DFT results

pristine Si(001)(2×1), band of the bend of SiH bonded to two Cl and Si (the lower in wavenumber of 2 such; one mode per cell) at the reacting site after the step SiH2Cl2(g) → SiHCl2* + H* (at the two atoms of one dimer (bare Si and bare Si)), A_cell = 2.4 nm²
functional: rev-vdW-DF2
remark: not checked against measurements; the product may have lower forms
surface-normal component of the infrared intensity per cell: 71 km/mol

a-SiO2 (4.1 OH/nm²), band of the bend of OH bonded to Si (mixed with the Si-O stretch of OH bonded to Si; motion of the slab's own bonds; one mode per cell) at the reacting site before the step O-H* + SiMe3(OEt) → O-SiMe3* + EtOH, A_cell = 1.5 nm²
functional: rev-vdW-DF2
remark: not checked against measurements; one small patch, and a learned potential made the glass; less sure, as it couples to atoms that were held
surface-normal component of the infrared intensity per cell: 72 km/mol

AlN(10-10) with NH2 and H coadsorbed one per site on all first-layer Al and N atoms respectively, band of the symmetric N-H stretch of weakly hydrogen-bonded NH2 bonded to Al (6 modes per cell) at the reacting site before the step N-H* + HfCl4 → N-HfCl3* + HCl, A_cell = 0.9 nm²
functional: GGA-PBEsol
remark: not checked against measurements
surface-normal component of the infrared intensity per cell: 0.9 km/mol

hydroxyl-terminated α-Al2O3(0001) (15.3 μ-OH/nm²), band of the umbrella of CH3 bonded to Si (3 modes per cell) at the reacting site after the step O-H* + SiMe3(NMe2) → O-SiMe3* + HNMe2, A_cell = 1.4 nm²
functional: rev-vdW-DF2
remark: not checked against measurements; the product may have lower forms
surface-normal component of the infrared intensity per cell: 25 km/mol

β-Si3N4(0001) with 6.0 OH and 6.0 NH per nm², band of the bend of OH bonded to Si (mixed with the bend of NH bonded to two Si; motion of the slab's own bonds; 9 modes per cell), 1.5 nm² cell
functional: GGA-PBEsol
remark: not checked against measurements; rough, from few k-points
I_IR per cell (in-plane, x + y): 530 km/mol

hydroxylated m-HfO2(-111) surface (OH coverage: 2.3 nm⁻² terminal, 2.3 nm⁻² bridging), band of the antisymmetric Hf-O stretch of O bonded to three Hf (mixed with the skeletal bend at Hf bonded to seven O; antisymmetric Hf-O stretch of O bonded to two Hf; one mode per cell) at the reacting site after the step (O)2HfCl2* + H2O → (O)2HfCl(OH)* + HCl (earlier: HfCl4 binds at O-H and loses Cl as HCl, then the grafted group loses Cl as HCl to another O-H), A_cell = 1.3 nm²
functional: r2SCAN+rVV10
remark: not checked against measurements; the product may have lower forms
surface-normal component of the infrared intensity per cell: 220 km/mol

bare Ru(0001) surface, band of the scissor of CH2 bonded to C and S (one mode per cell) at the reacting site after the step EtSH → SEt* + H* (EtSH dissociates at a bond to H), A_cell = 1.0 nm²
functional: r2SCAN+rVV10
remark: not checked against measurements; the product may have lower forms
surface-normal component of the infrared intensity per cell: 0.8 km/mol

dimerized Ge(100)-(2×1) slab with one Ge–OH and one Ge–H bond per dimer (all Ge–OH on the same side of the row), band of the symmetric N-C stretch of CH3 bonded to N (mixed with the rock of CH3 bonded to N; 3 modes per cell) at the reacting site after the step O-H* + Hf(NMe2)4 → O-Hf(NMe2)3* + HNMe2, A_cell = 1.3 nm²
functional: rev-vdW-DF2
remark: not checked against measurements; the product may have lower forms
surface-normal component of the infrared intensity per cell: 7.6 km/mol